Computed values

r2SCAN+U predicts that MgMnF6 [R-3] has an abs(CQ) for Mn of 1.38 MHz, a frequency of the uppermost Mn NQR line of 0.414 MHz, a Vzz at the F nucleus of 15.0 ×10²¹ V/m² and an electric field gradient asymmetry η at the fluorine nucleus of 0.13.
DFT (r2SCAN) gives Eu2RuH6 [Fm-3m, #225] a hydrogen 1s occupation number per atom of 1.1 and an occupied H 1s band centre relative to the VBM of -5.31 eV.
hybrid DFT (HSE06) predicts that Na2YMnO4 [C2/c, #15] has a maximum magnitude of the atomic-sphere moment μ(Mn) of 3.37 μB.
DFT (r2SCAN) predicts that MgV2Ni9 [P4/mmm] has an imaginary part of the interband dielectric function at 0.5 eV of 35, an imaginary part of the interband dielectric function at 0.75 eV of 62, an imaginary part of the interband dielectric function at 1 eV of 60, an imaginary part of the interband dielectric function at 1.25 eV of 59, an imaginary part of the interband dielectric function at 1.5 eV of 55 and an imaginary part of the interband dielectric function at 2 eV of 43.
DFT (r2SCAN) predicts that HfZr2Zn2 [P4/mbm, #127] has a density of states at the Fermi level of 1.23 per eV per atom.
DFT (r2SCAN) gives CaZn2(O2)(PO4)2 [C2/c, #15] a shortest O–O bond length of 1.20 Å, a closest P–O contact distance of 1.52 Å, a closest Zn–O contact distance of 1.91 Å and a closest Ca–O contact distance of 2.25 Å.
r2SCAN+U predicts that LiBiCoF6 [P-31c, #163] has a Néel temperature TN of 1.6 K, a magnetic transition temperature from mean-field theory (MFT) of 2.2 K, a θCW of -2.4 K, a magnon bandwidth of 0.48 meV, a maximum spin wave speed c_max of 0.27 km s⁻¹ and a slowest magnon speed of 0.21 km s⁻¹.
DFT (r2SCAN) gives Nb3Mo2Mn [Cmmm, #65] a heat of formation of -0.05 eV atom⁻¹.